With r²SCAN+rVV10, we obtain for Hg8Zn3CoTe12 (P1) a density of 7.32 g/cm³, an energy above competing phases of 19 meV/atom and a cohesive energy of 2.15 eV/atom.
With r²SCAN+rVV10, we obtain for CrTeSe4 (P2/c) a density of 5.71 g/cm³, an energy above competing phases of 11 meV/atom, a cohesive energy of 3.19 eV/atom and a states at Fermi level of 0.19 per eV per atom.
Calculations on Ba7Cu24SnO32 (Fmm2) with r²SCAN+U yield a density of 5.40 g/cm³ and an energy above competing phases of 75 meV/atom.
Calculations on La2Mn2Si2C (C2/m) with r²SCAN yield a density of 5.69 g/cm³, an energy above competing phases of 30 meV/atom, a cohesive energy of 5.01 eV/atom and a states at Fermi level of 0.47 per eV per atom.
Calculations on Ca3MoO6 (P21/c) with r²SCAN yield a density of 4.06 g/cm³, an energy above competing phases of 8 meV/atom and a cohesive energy of 5.83 eV/atom.
With r²SCAN+rVV10, we obtain for Sb2TeS2 (Pnma) a density of 5.34 g/cm³, an energy above competing phases of 39 meV/atom and a cohesive energy of 3.07 eV/atom.
Calculations on Sr2GaBr (P21/m) with r²SCAN+rVV10 yield a density of 4.28 g/cm³, an energy above competing phases of 0 meV/atom and a cohesive energy of 3.27 eV/atom.
With r²SCAN+rVV10, we obtain for Zn5TeS4 (R3m) a density of 4.61 g/cm³, an energy above competing phases of 54 meV/atom and a cohesive energy of 3.15 eV/atom.
Calculations on Cd2GeAs4 (Pnma) with r²SCAN yield a density of 5.72 g/cm³, an energy above competing phases of 2 meV/atom and a cohesive energy of 2.65 eV/atom.
Calculations on Mg8CrPd40Sb7 (I4/mmm) with r²SCAN yield a density of 9.47 g/cm³, an energy above competing phases of 29 meV/atom, a cohesive energy of 4.01 eV/atom and a states at Fermi level of 0.35 per eV per atom.
With r²SCAN+rVV10, we obtain for VWAsP (Pmn21) a density of 9.53 g/cm³, an energy above competing phases of 56 meV/atom, a cohesive energy of 5.48 eV/atom and a states at Fermi level of 0.46 per eV per atom.
With r²SCAN, we obtain for LaPr7Nb8O32 (C2) a density of 6.01 g/cm³ and an energy above competing phases of 0 meV/atom.
With r²SCAN, we obtain for Hf5Zr2N2 (C2/m) a density of 11.20 g/cm³, an energy above competing phases of 99 meV/atom, a cohesive energy of 6.70 eV/atom and a states at Fermi level of 0.86 per eV per atom.
With r²SCAN, we obtain for Sr7CuRu8F48 (P1) a density of 4.67 g/cm³, an energy above competing phases of 15 meV/atom and a cohesive energy of 4.45 eV/atom.
With r²SCAN, we obtain for CrHf14ZrO32 (P1) a density of 9.57 g/cm³, an energy above competing phases of 28 meV/atom and a cohesive energy of 7.61 eV/atom.
With r²SCAN, we obtain for Gd3HgC (Pm-3m) a density of 9.38 g/cm³, an energy above competing phases of 18 meV/atom, a cohesive energy of 4.45 eV/atom and a states at Fermi level of 0.48 per eV per atom.
With r²SCAN+rVV10, we obtain for Cd2SnSiAs4 (I-4) a density of 5.41 g/cm³, an energy above competing phases of 2 meV/atom and a cohesive energy of 3.08 eV/atom.
Calculations on Ca2CdAs2 (Cmc21) with r²SCAN+rVV10 yield a density of 4.54 g/cm³, an energy above competing phases of -51 meV/atom and a cohesive energy of 3.50 eV/atom.
With r²SCAN, we obtain for NiGa35N36 (P3m1) a density of 6.10 g/cm³, an energy above competing phases of 23 meV/atom and a cohesive energy of 4.45 eV/atom.
Calculations on Ir7Ga (Fm-3m) with GGA-PBEsol yield a density of 20.93 g/cm³, an energy above competing phases of 25 meV/atom and a states at Fermi level of 0.79 per eV per atom.
Calculations on cubic manganese hexafluorozirconate with r²SCAN+U yield a density of 3.08 g/cm³ and an energy above competing phases of 17 meV/atom. Measurements on MnZrF6 (Fm-3m) find a density of 3.177 g/cm³ (cubic, ordered ReO3 type, X-ray density).
With r²SCAN, we obtain for stannite copper magnesium tin sulfide a density of 4.01 g/cm³, an energy above competing phases of 19 meV/atom and a cohesive energy of 3.80 eV/atom.
With revTPSS, we obtain for Ta5Ga2Si (I4/mcm) a density of 13.90 g/cm³ and a states at Fermi level of 0.63 per eV per atom.
With r²SCAN+rVV10, we obtain for CdZn4Se5 (I-4m2) a density of 5.43 g/cm³, an energy above competing phases of 9 meV/atom and a cohesive energy of 2.96 eV/atom.